Simulation summary

We ran rev-vdW-DF2 on CCHCHCHCC* → CHCHCHC* + C2* on the Si-terminated TiSi(210) surface (b < c < a) (remark: a much lower path may exist) and found that its C–C separation in the transition state of the bond undergoing scission is 1.98 Å, its ν‡ (magnitude of the imaginary frequency, fixed slab) is 232 1/cm, its net Bader charge on the adsorbate in the activated complex is -3.82 e and its zero-point energy contribution to the forward activation barrier is -0.11 eV.
When AlH(CH3) adsorbed on Al/Cu-terminated θ-CuAl2 (101) slab is calculated with rev-vdW-DF2, the Bader net charge Q_ads is 0.15 e, the adsorption-induced work function change at a coverage of one adsorbate per 1.41 nm² is -0.14 eV and the ω_max of the adsorbate (harmonic) is 3021 1/cm.
When the band of the bend of NH bonded to two Si (mixed with the antisymmetric Si-N stretch of NH bonded to two Si; the higher in wavenumber of 2 such; one mode per cell) at the reacting site before the step N-H* + N-HfCl3* → (N)2HfCl2* + HCl (earlier: HfCl4 binds at N-H and loses Cl as HCl) on (0001) surface of β-Si3N4 bearing 6.0 NH2 and 6.0 NH per square nanometer (cell covering 1.5 square nanometres) is calculated with r²SCAN+rVV10 (remark: not checked against measurements), the IR intensity per cell from the dynamic dipole normal to the surface is 6.1 km/mol.
We ran r²SCAN+rVV10 on the etch step (*Si)2(*SiCl)CCl + Cl(g) → (*Si)(*SiCl)CCl2 + *Si• (Cl• breaking the C-Si back bond, from the C side; C in place of the reacting Si atom) on (2×1)-reconstructed Si(100) carrying one Cl on every dimer atom (simulation cell with a 1.18 nm² cross-section parallel to the surface) (remark: without the halogen atom's spin-orbit coupling) and found that its ΔZPE_ads (before reaction) is 0 eV.
When an O atom (bonded to 3 Ga; 2.88 Å from the defect) at an O vacancy (charge 0; the missing O was bonded to 2 Ga and 1 Zn; nearest metals Ga at 1.4 Å, Ga at 1.6 Å, Zn at 2.4 Å, Ga at 3.1 Å and Ga at 3.3 Å) in amorphous Ga-Zn-O with Ga:Zn = 2:1 is calculated with r²SCAN (remark: not checked against measurements; a learned potential made the glass; with the core hole its sign may differ), the O 1s XPS binding energy shift (initial-state approximation) referenced to the mean of all O sites in the defect-free film is 0.71 eV and the initial-state chemical shift of the O 1s XPS binding energy from the same atom's defect-free value is -0.01 eV.
We ran PBE0-D3(BJ) on r²SCAN+rVV10 geometries on the reaction Ge-Se + HBr → Ge-Br + H-Se of one molecule with one Ge-Se bond in non-crystalline GeSe2 (for one representative 2.65 Å Ge–Se bond, attacked Ge coordinated by 3 Se, leaving Se by 3 Ge, at 97° and 105° to the breaking bond) (remark: a learned potential made the glass) and found that its theoretical HOMO–LUMO gap at Γ of the initial molecule-free cell is 2.25 eV and its theoretical zone-center band gap of the supercell with the intact molecule next to the reaction site is 2.28 eV.
When the band of the O-H stretch of weakly hydrogen-bonded OH bonded to Si (the higher in wavenumber of 2 such; 2 modes per cell) at the reacting site before the step Mo(CO)6 → Mo(CO)5* + CO on OH-terminated α-cristobalite SiO2(101) with 4.9 single Si-OH groups per nm² (cell covering 1.6 square nanometres) is calculated with GGA-PBEsol, the average interatomic distance in the bonds that stretch is 0.979 Å.
We ran TASK on r²SCAN geometries on 4H-SiC (P63mc) with a substitutional Se concentration of 1.3×10²¹/cm³ (2.78% of Si lattice sites) (periodically repeated neutral dopants, k site coordinated by 4 C, r2SCAN lattice constants of the pristine host, site symmetry 3m, no SOC) (remark: not checked against measurements; another form is close in energy, and other methods may prefer it) and found that its energy shift of the top of the valence band on doping, with the cores of the host atoms lined up is -0.049 eV, its retained spectral weight at the valence band maximum (VBM) is 98 %, its Se character of the VBM is 0.5 %, its doping-induced conduction band edge shift (aligned at the host cores) is -0.122 eV, its unfolded spectral weight of the conduction band minimum is 86 % and its Se contribution to the conduction band minimum is 16 %.
We ran DD-r²SCAN on Nb on In's site in zinc-blende InP (F-43m) (net spin 0 μB at charge +2 and 1 μB at charge +1) and found that its ΔQ in the one-dimensional configuration coordinate diagram (+2/+1) is 1.46 amu^½ Å and its maximum displacement of any atom between the q = +2 and q = +1 geometries is 0.05 Å.
When As on Ga's site next to a vacancy of Ga in zinc-blende GaAs (F-43m) (charge 0, spin 1/2, about C1 symmetry, nucleus: As with 3 Ga at 2.43 to 2.46 Å, with the most spin) is calculated with HSE (remark: probably depends on the cell's size; the isotropic part lacks core polarization; in a test radical the isotropic part was over 25% off the all-electron value), the isotropic hyperfine coupling to arsenic-75 is 378 MHz and the ⁷⁵As anisotropic hyperfine constant b (A∥ = a + 2b) is 162 MHz.
When Ge on Y's site next to N on O's site in cubic Y2O3 (Ia-3) (charge 0, on the Y site with 6 O at 2.25 to 2.33 Å) is calculated with r²SCAN (remark: such values missed their lab check), the initial-state O 1s core-level binding energy shift relative to the pristine crystal for an atom 4.0 Å from the defect center is -0.12 eV and the initial-state O 1s core-level binding energy shift relative to the pristine crystal for an atom 5.0 Å from the defect center is -0.20 eV.
When W on Au's site at the 1/2⟨110⟩ 60° dislocation in Au (Fm-3m) (Burgers vector 1/2⟨110⟩, line along ⟨110⟩, glide plane (111), one defect per 8.7 Å of line) is calculated with GGA-PBEsol, the distance r from the core center, most stable site is 5.8 Å.